Simulation summary

r²SCAN predicts that Be3Mo deposited on a-ZrO2 (remark: a learned potential made the glass; this method failed a lab check: effective work function on HfO₂) has an EWF of 3.828 eV.

r²SCAN gives largely disordered PbRu on amorphous ZrO2 with 2 O/nm² between them (remark: a learned potential made the glass; this method failed its lab check) an EWF of 4.570 eV.

r²SCAN gives crystalline MoYN2 deposited on a-Al2O3, with 4.5 O/nm² at the interface (remark: a learned potential made the glass; this method failed its lab check) an EWF of 4.236 eV.

r²SCAN predicts that LaSr deposited on a-HfO2 (remark: a learned potential made the glass; this method failed a lab check: effective work function on HfO₂) has an EWF of 3.229 eV.

r²SCAN gives Mn3Ni deposited on a-ZrO2 (remark: a learned potential made the glass; this method failed a lab check: effective work function on HfO₂) an EWF of 4.281 eV.

r²SCAN gives AuIr deposited on a-HfO2 (remark: a learned potential made the glass; this method failed a lab check: effective work function on HfO₂) an EWF of 4.706 eV.

r²SCAN predicts that Zr3Co deposited on a-HfO2 (remark: a learned potential made the glass; this method failed a lab check: effective work function on HfO₂) has an EWF of 3.508 eV.

r²SCAN predicts that BePt deposited on a-HfSiO4 (remark: a learned potential made the glass; this method failed a lab check: effective work function on HfO₂) has an EWF of 4.488 eV.

r²SCAN gives crystalline Mo3NbN4 deposited on a-HfSiO4 (remark: a learned potential made the glass; this method failed its lab check) an EWF of 4.109 eV.

r²SCAN predicts that crystalline Ru3Be deposited on a-Al2O3, with 4.5 O/nm² at the interface (remark: a learned potential made the glass; this method failed its lab check) has an EWF of 5.196 eV.

r²SCAN predicts that CuFe on amorphous HfO2 (remark: a learned potential made the glass; this method failed a lab check: effective work function on HfO₂) has an EWF of 4.031 eV.

r²SCAN predicts that crystalline TiAlN2 on amorphous HfO2 with 7 O/nm² between them (remark: a learned potential made the glass; this method failed its lab check) has an EWF of 6.128 eV.

r²SCAN predicts that crystalline Os deposited on a-HfSiO4, with 7 O/nm² at the interface (remark: a learned potential made the glass; this method failed its lab check) has an EWF of 5.929 eV.

r²SCAN gives crystalline Ag on amorphous ZrO2 with 2 O/nm² between them (remark: a learned potential made the glass; this method failed its lab check) an EWF of 5.193 eV.

r²SCAN gives Ir3Sr on amorphous ZrO2 (remark: a learned potential made the glass; this method failed a lab check: effective work function on HfO₂) an EWF of 3.657 eV.

r²SCAN predicts that NbTc deposited on a-HfO2 (remark: a learned potential made the glass; this method failed a lab check: effective work function on HfO₂) has an EWF of 3.807 eV.

r²SCAN predicts that La3Hf deposited on a-HfO2 (remark: a learned potential made the glass; this method failed a lab check: effective work function on HfO₂) has an EWF of 3.326 eV.

r²SCAN predicts that largely disordered Hf3Ir on amorphous ZrO2 with 4.5 O/nm² between them (remark: a learned potential made the glass; this method failed its lab check) has an EWF of 3.541 eV.

r²SCAN predicts that Ru3Pt deposited on a-SiO2 (remark: a learned potential made the glass) has an EWF of 4.623 eV, a metal work function after separation from the dielectric of 4.850 eV and a work per unit area to separate the interface without relaxation of 0.704 J m-2.

r²SCAN gives Hf3Co on amorphous HfO2 (remark: a learned potential made the glass; this method failed a lab check: effective work function on HfO₂) an EWF of 3.505 eV.

r²SCAN gives Ta3Al deposited on a-SiO2 (remark: a learned potential made the glass) an EWF of 3.982 eV and a metal work function after separation from the dielectric of 4.151 eV.

r²SCAN gives Ru3W deposited on a-HfSiO4 (remark: a learned potential made the glass; this method failed a lab check: effective work function on HfO₂) an EWF of 4.551 eV.

r²SCAN predicts that Pt3Rh deposited on a-SiO2 (remark: a learned potential made the glass) has an EWF of 5.162 eV, a metal work function after separation from the dielectric of 5.305 eV and a work per unit area to separate the interface without relaxation of 0.541 J m-2.

r²SCAN predicts that Ir3Y deposited on a-ZrO2 (remark: a learned potential made the glass; this method failed a lab check: effective work function on HfO₂) has an EWF of 4.093 eV.